Simulation summary

[PBEsol] phenacite-type trigermanium tetranitride, H_i^0, N-rich case, periodic cell with 28 atoms: formation energy = 1.5 eV
[LDA] C1 Ge3 Si4 (space group Amm2, orthorhombic): DOS within ~0.4 eV of EF = 0.143 states/eV per atom